La2RuZn4 (space group P4/nmm); r2SCAN; energy of formation: -0.40 eV per atom